Computed values

We ran r²SCAN on an In atom (bonded to 5 O; 3.99 Å from the defect) at interstitial H (charge -1; as a hydroxyl; nearest metals Zn at 2.4 Å, Zn at 2.5 Å, Zn at 2.6 Å, In at 2.6 Å and Ga at 2.8 Å) in glassy InGaZnO₄ (remark: not checked against measurements; a learned potential made the glass; it may ionize in a larger cell; metals trap two of the electrons, and in HSE06 such forms are almost never as stable as charge +1; without the cell's charged background, about 0.2 eV higher per unit of positive charge; with the core hole its sign may differ) and found that its In 1s XPS binding energy shift (initial-state approximation) referenced to the mean of all In sites in the defect-free film is -0.15 eV and its initial-state In 1s core-level shift (CLS) from the same atom's binding energy in the pristine structure is 0.08 eV.

We ran transition-state theory on rev-vdW-DF2//r2SCAN+rVV10 on methoxytrimethylsilane adsorbed on clean Ru(0001) (1.01 nm² cell, gas at 10 Pa) (remark: this method missed its lab check on desorption) and found that its log₁₀ of the equilibrium fractional surface coverage of the undissociated molecule at 250 °C, reactions excluded is -7.0.

When one N2 molecule in a-SiCN:H with 21 at.% H (modeled as Si₄₆N₃₂C₂₆H₂₈) is calculated with rev-vdW-DF2 on r2SCAN+rVV10 geometries (remark: not checked against measurements; the glass is a bond-switching model; for the intact gas, which may also react with the glass; may be too low, as a cell with no path isn't counted; in some cells the gas only turns or shifts at the saddle, or the gas is partly an ion, which semilocal DFT favours, or counted from a lower form of the glass, or the top is approximate, as no saddle converged), the median migration energy E_m of 4 model cells (deepest site to the peak of the lowest-barrier path across the glass) is 2.16 eV.

When a C atom (bonded to 3 H and O) of intact adsorbed MeOH on clean (100) facet of the cubic polymorph of TaN (distorted structure) (coverage 0.65 per nm²) is calculated with r2SCAN ΔSCF on r2SCAN+rVV10 geometries (remark: its lab check passed, but had no case like this; the thin slab distorts; the surface is metastable, as it has a lower form; the slab is probably too thin, so it may be 0.4 eV off), the C 1s binding energy (referenced to the Fermi level, calibrated to one measured line) is 287.78 eV.